[r2SCAN meta-GGA] potassium iron disulfide(102) (Pbca) (remark: may be polar): surface energy = 0.52 J/m²
[r2SCAN meta-GGA] CuSi2BAs4(211) (I-4) (remark: may be polar): surface energy = 0.91 J/m²
[HSE06 hybrid DFT] Sn2As5 (C2/m): calculated band gap = 1.02 eV
[r2SCAN meta-GGA] gadolinium ferrite (Pnma): density = 7.56 g/cm³, energy above competing phases = -4 meV/atom, cohesive energy = 6.20 eV/atom; vs experiment: density = 7.531 g/cm³ (perovskite, from unit-cell volume)